Calculations on an unsupported (100) nanosheet comprising 6 cationic layers of m-Hf₀.₅Zr₀.₅O₂ (P21/c) (alternate-plane Hf/Zr ordering, with in-plane lattice relaxation, areas of the bulk-truncated slab, bare surfaces) with one-shot HSE06 on r2SCAN+rVV10 orbitals and geometries (remark: this method missed its lab check; the k-mesh can miss a band edge) yield an ionisation energy from the bulk band edge (mean of both faces) of 8.57 eV. With DFT-r2SCAN, we obtain for an In atom (bonded to 6 O at 2.12 to 2.32 Å) in amorphous indium gallium zinc oxide with an atomic ratio of In:Ga:Zn = 3:1:1 (no defects, quench #2) (remark: such values missed their lab check, which had only other elements; a learned potential made the glass) a quadrupole coupling constant C_Q of ¹¹⁵In of -199 MHz and a η (EFG) of 0.72.